Calculated properties

| formula | system | functional | remark | result |
|---|---|---|---|---|
| thermal ALD of MoSi2 on Mo/Si-terminated tetragonal MoSi2(110) from Mo(N(CH3)2)4, then SiH2I2 | doses: 10 Pa for 2 s then 100 Pa for 10 s, with 5 s purges | a mean-field microkinetic model on optB88-vdW//rev-vdW-DF2 (worse than guessing on published processes) | this model missed its lab check; growth from the precursor alone may be false; the model has no sink for the precursor's carbon, so any that stays limits growth; some by-products' volatility is assumed; saturation is unsure, as dense layers rebuild the surface; unlimited, CVD-like growth from an endless supply of gas, with solid C favoured | net Mo GPC at 200 °C 0.44 atoms/nm²; net Si GPC at 200 °C 0.89 atoms/nm² |
| thermal Mo(EtBz)2/O2/H2 ALD of Mo on Mo(111) | doses: 10 Pa for 2 s then 100 Pa for 10 s then 100 Pa for 10 s, with 5 s purges, PhEt: ethylbenzene | a mean-field microkinetic model on r²SCAN+rVV10//rev-vdW-DF2 (worse than guessing on published processes) | this model missed its lab check; the precursor already loosens a ligand as it lands; the model has no sink for the precursor's carbon, so any that stays limits growth; saturation is unsure, as dense layers rebuild the surface; self-limited growth, with solid MoO2 favoured | net Mo GPC at 300 °C 30 atoms/nm² |